Calculated properties

| Compound | Space group | Case | Method | Formation energy with respect to competing phases (PBEsol) [meV atom⁻¹] |
|---|---|---|---|---|
| Hf4TiC5 | R-3m | compare: mixture | PBEsol against the same mixture relaxed again | 28 |
| Ga2Hf5N3 | R-3m | compare: mixture | PBEsol against the same mixture relaxed again | 18 |
| Ca3Al3N5 | P-1 | compare: mixture | PBEsol against the same mixture relaxed again | -1 |
| ScHf3N4 | Pm-3m | compare: mixture | PBEsol against the same mixture relaxed again | -3 |
| lacunar spinel GaNb4Se8 | - | compare: mixture | PBEsol against the same mixture relaxed again | 20 |
| Pd5Ga3 | Pbam | compare: mixture | PBEsol against the same mixture relaxed again | 9 |
| C49 hafnium disilicide | Cmcm | compare: mixture | PBEsol against the same mixture relaxed again | -63 |
| Mg4Ni | I4/m | compare: mixture | PBEsol against the same mixture relaxed again | 31 |